| compound | space group | functional | result |
|---|---|---|---|
| Ta8MoGa2Sn | C2/c, monoclinic | r2SCAN | formation enthalpy -0.13 eV per atom |
| CaAl3 | P63/mmc, hexagonal | r2SCAN, for the best-conducting or the mean polarisation | Epl of the lowest plasmon mode (best-conducting or average polarization) 13.68 eV |